DFT results

Within RPBE ΔSCF on r²SCAN+rVV10 geometries, a C atom (bonded to H, C and 2 Co) of intact adsorbed dicobalt hexacarbonyl tert-butylacetylene on bare RuAl(110) (coverage 1.00 per nm²) (remark: its lab check passed, but had no case like this; at best metastable, as a reacted form is lower) is found to have a C 1s binding energy (referenced to the Fermi level, calibrated to one measured line) of 283.52 eV.
Within r²SCAN, P21/c-phase ZrO2 with 3.12% of the cation sites taken by Y and 1.56% of the anion sites taken by F (zero external stress, random alloy modelled by one Zr31YO63F SQS) is found to have a mean static relative permittivity at constant strain of 19.9, a lowest principal clamped static permittivity ε^S of 16.5, an intermediate principal static κ at fixed strain of 20.8 and a highest principal component of the static clamped-strain permittivity of 22.3.
Within r²SCAN+rVV10 with HSE06 band edges + a hydrogenic model with r²SCAN's band mass, B on the S site in 3R-molybdenum disulphide (Wyckoff 3a site with 3 Mo neighbours, mean distance 2.40 Å, under the most favourable growth conditions, Δμ_B = -0.2 eV and Δμ_S = -1 eV relative to the elemental phases) (remark: not checked against measurements) is found to have a defect formation energy ΔH_D,q (q = 0, E_F = E_V) of 3.32 eV.
MoCl5 adsorbed on a full inhibitor layer of trimethoxy(propyl)silane (bound by Si(nPr)(OMe)3 + H* → SiC5H13O2* + CH4O; 2.0 per nm²) on amorphous TiO2 with 4.1 OH/nm² (A = 1.46 nm², P = 10 Pa) was studied in transition-state theory on HSE06-D3(BJ)//r²SCAN+rVV10 (remark: not checked against measurements; one patch of a glass that a learned potential made; with estimated vibrations), where its log10 of the fractional coverage of physisorbed or chemisorbed intact molecules in equilibrium with the gas at 400 °C, not counting reactions equals -7.0.
The reaction O-H* + AlMe2(OiPr) → O-AlMe2* + iPrOH (AlMe2(OiPr) = isopropoxodimethylaluminium) at a full inhibitor layer of (dimethylamino)trimethylsilane (bound by SiMe3(NMe2) + H* → SiC3H9* + C2H7N; 2.7 per nm²), less one molecule per cell, on amorphous Al2O3 with 7.2 OH/nm² (simulation cell cross-section 1.11 nm²) was studied in HSE06-D3(BJ)//r²SCAN+rVV10 (remark: not checked against measurements; one patch of a glass that a learned potential made; the slab has a lower form), where its transition-state level, with the zero of energy at the separated reactants equals -2.36 eV, its reaction barrier from the adsorbed state equals 0.05 eV, its E_TS(inhibited) − E_TS(uninhibited), each at its best site equals 0.05 eV, its adsorbed-product state energy with respect to the isolated reactants equals -2.40 eV and its reaction energy between isolated reactants and isolated products equals -1.72 eV.
Al(CH3)F(ads) → AlF(ads) + CH3(ads) on mixed-terminated (Al/Rh) RhAl(110) was studied in optB88-vdW//rev-vdW-DF2 (remark: the same calculation in rev-vdW-DF2 missed its lab check), where its transition-state energy relative to the adsorbed reactant equals 0.77 eV.
Within r²SCAN+rVV10, a shorted capacitor of wurtzite Al0.67Sc0.33N (0001) between Al(111) electrodes (8 cation planes thick, ordered alloy with zigzag chains of the rarer cation, fcc Al strained to fit the film, abrupt single-domain model, with 2/3 N added for each outermost cation at its top interface, polarized away from the top interface) (remark: not checked against measurements; an electrode reconstructed; an electrode reconstructed in the reference capacitor; includes any change in the interface's reconstruction) is found to have an excess-N formation energy E_f relative to the stoichiometric interface (μ_N from N2 at 0 K, uncorrected) of -2.73 eV per N added.
the gas-phase dissociative ionization e⁻ + TiCl(OMe)2 → Ti(OMe)2⁺ + Cl + 2 e⁻ was studied in CCSD(T)//ωB97X-D3(BJ) (remark: not checked against measurements), where its 0 K thermochemical threshold energy equals 11.37 eV.
the reaction Mo((CH3)3CN)2(N(CH3)2)2* + O* → Mo(CH3C(CH2)(CH3)N)((CH3)3CN)(N(CH3)2)2* + OH* on Mo(110) precovered with 9.1 O per nm² (1.75 nm² cell) was studied in r²SCAN+rVV10//rev-vdW-DF2 (remark: the same calculation in rev-vdW-DF2 missed its lab check on clean surfaces' barriers; the clean surface's cell may differ in width), where its difference in gas-referenced transition-state energy between the covered and clean surfaces (covered − clean) equals 2.43 eV.
gaseous Co(tmeda) (name: (tetramethylethylenediamine)cobalt) was studied in binary-encounter-Bethe (BEB) theory on Hartree-Fock orbitals with an ωB97M-V threshold (remark: not checked against measurements; its ionization threshold is unsure; Hartree-Fock's electronic state may differ from DFT's; a ground state's spin is unsure), where its total electron-impact ionization cross section at the peak equals 24.6 Å² and its electron ionization (EI) cross-section peak energy equals 76 eV.
IrAl(110)/WC-type TaN(0001) CSL heterointerface (Ta-terminated TaN) with interstitial H (site of lowest segregation energy, one solute atom per 1.14 nm², near-coincidence match of 9:16 surface cells, in-plane rotation 5.9°, misfit accommodated by straining TaN -0.4% and -4.2%) was studied in r²SCAN (remark: an idealized interface, with no sites tried inside the TaN), where its distance from the H solute to the nearest Ta atom equals 1.86 Å, its distance from the H solute to the nearest Al atom equals 1.95 Å, its distance from the H solute to the nearest Ir atom equals 2.56 Å, its atoms-in-molecules (AIM) charge of the H solute atom equals -0.82 e and its site volume of the H solute from Voronoi tessellation equals 9.1 Å3.
As on the O site in beta-gallium(III) oxide (charge -1, on the O site with 3 Ga at 1.84 to 1.94 Å, atom: O with 4 Ga at 1.83 to 2.18 Å, 3.0 Å from the defect) was studied in HSE06 ΔSCF on r²SCAN geometries (remark: such values missed their lab check), where its O 1s BE shift referenced to the same crystallographic site in the pristine host equals -0.81 eV and its O 1s BE shift referenced to the mean over O sites in the pristine host equals -0.71 eV.